Task: estimate the r2SCAN+rVV10 with HSE06 band edges result for cubic HfW$_2$ (111) on top of monoclinic MnPS$_3$ (001) (remark: this method failed a lab check: a barrier's change between two metals on one substrate).
Answer: electron barrier 1.79 eV and hole barrier 1.19 eV

Task: estimate the r2SCAN with HSE06 band edges result for Ga$_2$AsP (110) covered by In (remark: this method failed a lab check: a barrier's change between two contacts on one III–V crystal; this method failed a lab check: a barrier's change between two nitrides or other such compounds on Si or Ge).
Answer: electron barrier 1.33 eV and hole barrier 0.477 eV

Q: What does r2SCAN+rVV10 with HSE06 band edges give for Ni (111)/Ca-terminated CaTiO$_3$ (010) (orthorhombic perovskite structure)?
A: The electron barrier is 1.00 eV.

Task: estimate the r2SCAN with HSE06 band edges result for CdSe (10$\bar{1}$0) covered by PtGe$_2$ (remark: this method failed a lab check: a barrier's change between two contacts on one III–V crystal; this method failed a lab check: a barrier's change between two nitrides or other such compounds on Si or Ge).
Answer: electron barrier 0.0357 eV and hole barrier 1.38 eV

Q: What does r2SCAN+rVV10 with HSE06 band edges give for cubic ErSb (100) on top of orthorhombic MoO$_3$ (100) (remark: this method failed a lab check: a barrier's change between two metals on one substrate; 4f levels left out)?
A: The electron barrier is 0.276 eV and the hole barrier is 2.93 eV.

Q: What does r2SCAN+rVV10 with HSE06 band edges give for fcc Al (110) on top of InSe (0001) (P6$_3$/mmc) (remark: this method failed a lab check: a barrier's change between two metals on one substrate)?
A: The electron barrier is -0.262 eV and the hole barrier is 1.38 eV.

Q: What does r2SCAN+rVV10 with HSE06 band edges give for W (110)/La$_2$SiO$_5$ ($\bar{1}$01) (X1 oxyorthosilicate structure)?
A: The electron barrier is 2.40 eV.

Task: estimate the r2SCAN+rVV10 with HSE06 band edges result for P63/mmc La(0001) on P63/mmc GaSe(0001) (remark: this method failed a lab check: a barrier's change between two metals on one substrate).
Answer: electron barrier 1.74 eV and hole barrier 0.0497 eV